r²SCAN gives an extra Rh atom in amorphous Zn2SiO4 (charge +1, mean over cells) (remark: a learned potential made the glass) a Bader charge of Rh at the transition state of migration of 0.54 e, a total spin moment at the transition state (TS) of the hop of 0.0 μB, a nearest-neighbour distance of Rh at the migration saddle point of 2.06 Å and an E_strain(TS) of the amorphous host, migration of 2.43 eV.
PBEsol on rescaled r2SCAN geometries gives the N_{i} defect in RuO2 (P4_2/mnm) (most stable site, N takes a site of O and pushes that atom out, N next to 1 O, host O displaced off the lattice sites, N taken from NH3 with release of H2) (remark: not checked against measurements; run without spin, though r2SCAN would give the crystal moments) a solution energy E_sol excluding zero-point energy of 4.83 eV and a heat of solution with the ZPE correction calculated in r2SCAN of 4.43 eV.
RPBE on rescaled rev-vdW-DF2 geometries gives interstitial B in the Mo(111) subsurface (1.9 B atoms/nm², most stable site 2.15 to 4.3 Å deep) (remark: the same calculation in rev-vdW-DF2 missed its lab check on pure metals) a reaction energy ΔE for BH3(g) → absorbed B + 3/2 H2(g) (ΔE < 0 exothermic) of 0.48 eV and a ΔE vs. B(ads) of 1.35 eV.
PBEsol on rescaled r2SCAN geometries predicts that Pt2Si (I4/mmm) (remark: not checked against measurements) has a ballistic conductance per cross-sectional area of the bulk crystal for [11-1] transport at room temperature of 0.813 ×10¹⁵ S/m².
r2SCAN + Kubo-Greenwood on PBEsol geometries gives random substitution of aluminum by nickel in Ni3Al (Pm-3m) (5.8 per 100 lattice sites, or 23% of the Al sites, begun with parallel moments, atoms at rest, averaged over directions) (remark: the extrapolation to zero broadening is over 20% unsure; spin-orbit coupling, which is left out, would probably raise it; functionals differ widely on it; any ferromagnetism of this host is weak, and may not be real; this functional tends to overestimate metals' moments) a residual electrical resistivity of the up-spin subband alone (initial moments taken as spin up) of 33 micro-ohm cm and a ρ0↓ (↓ = spin antiparallel to the starting moments) of 120 micro-ohm cm.
HSE06 on r2SCAN geometries gives InSb (F-43m) with Bi replacing 6.25% of the Sb atoms (9.0×10²⁰ cm⁻³) (periodic array of neutral dopants, at the undoped r2SCAN+rVV10 lattice, no spin-orbit coupling) (remark: not checked against measurements) a change in VBM energy due to doping, with the host atom cores as reference of 0.033 eV, a valence-band-edge spectral weight after doping of 99 %, a Bi share of the VB edge of 5.1 %, an EC(doped) − EC(undoped) with the host cores aligned of -0.051 eV, a spectral weight PKm(k) of the conduction band edge state of 99 % and a Bi share of the CB edge of 2.9 %.
HSE06-D3(BJ)//r2SCAN+rVV10 with a ωB97M-V cluster correction predicts that the etch step (*O)SiF3 + HF(g) + H2O(g) → *OH + H2O(g) + SiF4(g) (HF breaking the last Si-O back bond, with H2O as the proton's relay; once the site has reacted with 1 HF) on non-crystalline SiO2 bearing 4.1 fluorine atoms per nm² (at the Si that starts bonded to F at 1.56, F at 1.57, F at 1.57 and O at 1.61 Å, whose 1.61 Å bond breaks, 1.45 nm² cell) (remark: not checked against measurements; one patch of a glass that a learned potential made; one site of one small amorphous model; the surface is metastable, as it has a lower form) has a pre-reaction coadsorption energy of the two molecules (negative values indicate binding) of -0.88 eV, a reaction energy ΔEr (free reactants → free products) of -0.20 eV, a ΔE_rxn from isolated reactants to adsorbed products (before desorption) of -1.15 eV and a desorption energy E_des of both gas-phase products of 0.95 eV.
HSE06 predicts that Ga_Si near the SiO2/GaN heterointerface on the polar faces (1.3 Å into the amorphous SiO2 from interface 2, the N face, (000-1), of GaN against SiO2, at a site bonded to 1 N + 3 O) (remark: one site in one model; involves a charge at which the stack's own anions bond to each other; this method missed its lab check) has a trap energy ET − EV for the +1/-1 transition, with respect to the GaN valence band of 1.14 eV, an E_CBM(GaN) − ε(+1/-1) of 2.07 eV, a Fermi level above the amorphous SiO2 VBM at which charge states +1 and -1 have equal formation energy of 2.19 eV and a trap level (+1/-1) below EC of a-SiO2 of 5.28 eV.
r2SCAN with semicore states predicts that an O atom (bonded to 4 In at 2.13 to 2.26 Å) in amorphous In-Zn-O with In:Zn = 2:1 (defect-free, quenched sample 3) (remark: such values missed their lab check; a learned potential made the glass) has a ¹⁷O QCC (C_Q) of -2.98 MHz.
HSE06 predicts that the F_{O}–C_{O} pair in polar orthorhombic HfO2 (Pca2_1) (charge 0, spin 1/2, on the O site with 3 Hf at a mean 2.10 Å and the O site with 4 Hf at a mean 2.18 Å, about C1 symmetry, nucleus: O with 4 Hf at 2.14 to 2.25 Å, 2.53 Å from the atom with the most spin) (remark: this charge is never the stable one; the electron may be partly the host's own; the sign means little, as η is near 1) has a CQ(¹⁷O) of 1.04 MHz and an asymmetry of the EFG tensor of 0.98.
r²SCAN gives the Si_{B}–C_{N} pair in BN (F-43m) (charge 0, atom: C with 3 B at 1.55 Å and 1 Si at 1.69 Å, part of the defect) a ground-state Bader charge of C of -2.63 e.
r²SCAN gives Ta at the Σ5 symmetric tilt grain boundary with [001] tilt axis and (210) GB plane in bcc W (one solute atom per 0.90 nm²) (remark: only its sign was checked against measurements) a change in ideal work of separation per segregant atom, Rice-Wang thermodynamic model, segregant at its most favourable site on either fracture surface (negative if embrittling) of 0.01 eV and a change in the Griffith work of interfacial separation due to the solute (most stable site on either fracture surface) of 0.00 J/m2.
r2SCAN+rVV10 predicts that an isolated C adatom on a 1T-ZrS2 monolayer (remark: not checked against measurements; one such structure, met by chance) has a free-atom-referenced adsorption energy once the atom has entered or restructured the surface of -4.044 eV.
r2SCAN+rVV10 predicts that hexafluorobutadiene adsorbed on Si0.5Ge0.5(100)-(2×1), with one Cl on each dimer atom (coverage 0.82 per nm², intact) (remark: one random arrangement of the alloy) has a surface deformation energy of 0.00 eV, an adsorbate preparation energy of 0.00 eV, a ΔE_int of the deformed adsorbate and slab of -0.34 eV and an E_ads,nl (nonlocal dispersion part of the adsorption energy) of -0.24 eV.
CCSD(T) with measured sublimation enthalpies and rev-vdW-DF2's formation energy of the solid predicts that the reaction 5 MoO2Cl2(g) + 31/2 SiH3N(CH3)2(g) → Mo5Si3(s) + 5/2 SiCl4(g) + 31/2 CH3NCH2(g) + 10 SiO(g) + 31 H2(g) has a reaction enthalpy ΔH at T = 298 K of 18.56 eV.
PBEsol on HSE06 geometries predicts that the Co_{Si} defect in zinc blende SiC (3C polytype, charge -1, spin 2, about D2d symmetry, nucleus: C with 3 Si at 1.85 Å and 1 Co at 1.99 Å, 1.99 Å from the atom with the most spin, mean of 4 alike) (remark: not a gapped ground state in this method) has a carbon-13 contact hyperfine coupling of 3.97 MHz, a ¹³C anisotropic hyperfine parameter b (A∥ = a + 2b) of 3.80 MHz and a net spin within the atom's Voronoi cell of 0.206 electrons.
HISS gives the Ga_{Si}–B_{Si} pair in Si (net spin 1 μB at charge -1 and 0 μB at charge -2) (remark: the pair isn't bound at some charges; from an extrapolated curve; such barriers missed their lab check, and real ones can be far lower) a classical activation energy for hole capture at charge -2, from the CC diagram of 0.47 eV.
r²SCAN gives an In atom (bonded to 5 O and 1 H; to 5 O without the defect; 1.93 Å from the defect) at an O vacancy with one H 3.7 Å away (charge +1; as H on metal; the missing O was bonded to 3 In and 1 Zn; the metals nearest to the vacant site are Zn at 1.6 Å, In at 2.1 Å, In at 2.6 Å, Zn at 3.0 Å and In at 3.0 Å) in amorphous In-Ga-Zn oxide (In:Ga:Zn = 5:1:3) (remark: not checked against measurements; a learned potential made the glass; without the cell's charged background, about 0.2 eV higher per unit of positive charge; with the core hole its sign may differ) an initial-state In 1s core-level binding energy shift relative to the In average in the defect-free film of 0.19 eV and an initial-state ΔBE(In 1s) vs. the same atom without the defect of 0.15 eV.
HSE06 predicts that Mg on Al's site next to interstitial H in θ-Al2O3 (C2/m) (charge -1, spin 1/2, on the Al site with 6 O at a mean 1.93 Å, about C1 symmetry, nucleus: H with 1 O at 1.43 Å, part of the defect and with the most spin) (remark: this charge is never the stable one) has a ¹H A-tensor principal component of least magnitude of 758 MHz, an intermediate-magnitude principal value of the ¹H hyperfine tensor of 771 MHz and a largest-magnitude principal value of the ¹H hyperfine tensor of 802 MHz.
rev-vdW-DF2 gives O3* → O2* + O* on Rh(211) precovered with 5.6 Cl/nm² (1.07 nm² cell) (remark: this method missed its lab check on clean surfaces' barriers; no saddle, as the path falls straight to the products; a reactant or product has no intact minimum) a maximum energy along the proposed reaction path, relative to the gas-phase reactant of -2.54 eV.
HSE06 gives Pt on La's site in cubic La2O3 (Ia-3) (on the 24d site with 6 O neighbours at a mean 2.45 Å) a Pt–O nearest-neighbour bond length for charge +3 of 1.87 Å, a Pt off-site displacement, q = +3 of 0.01 Å, a Pt–O nearest-neighbour bond length for charge +2 of 1.98 Å, a Pt off-site displacement, q = +2 of 0.05 Å, a Pt–O nearest-neighbour bond length for charge +1 of 2.10 Å and a Pt off-site displacement, q = +1 of 0.12 Å.
r²SCAN gives polar orthorhombic Hf0.5Zr0.5O2 (space group 29) with cation-site Zn at 3.12% and compensating O vacancies on 1.56% of the O sublattice ((111) film at -2% biaxial strain, one quasi-random Zr16Hf15ZnO63 cell, uniform polarization reversal through the tetragonal structure) (remark: not checked against measurements; the tetragonal structure is distorted) an activation barrier for ferroelectric switching of 44.1 meV per formula unit, a ΔE between final and initial polarization states, E_final − E_initial, with dopants kept on their original sites of 13.4 meV per formula unit and a half of the polarisation reversal 2P_s along the c-axis of 50.7 μC/cm2.
r²SCAN predicts that an O atom (bonded to 1 Ga and 2 Zn; 2.69 Å from the defect) at an O vacancy holding two H (charge 0; as two H on metals; the missing O was bonded to 1 In, 1 Ga and 1 Zn; nearest metals Zn at 1.8 Å, Ga at 2.1 Å, In at 2.6 Å, Ga at 3.1 Å and Ga at 3.2 Å) in amorphous indium gallium zinc oxide with an atomic ratio of In:Ga:Zn = 1:2:1 (remark: such values missed their lab check; a learned potential made the glass) has a ¹⁷O QCC (C_Q) of 5.81 MHz and an asymmetry ηQ of the quadrupole coupling tensor of 0.44.
DD-r2SCAN predicts that the Re_{Ga} defect in β-Ga2O3 (on the Ga site with 6 O neighbours at a mean 2.00 Å, net spin 2 μB at charge +2 and 3 μB at charge +1) (remark: the carrier changes its orbital on the way; such barriers missed their lab check, and real ones can be far lower) has an electron capture barrier Eb (classical, CCD, initial charge state q = +2) of 1.14 eV and a Marcus electron-capture barrier, q = +2 of 1.19 eV.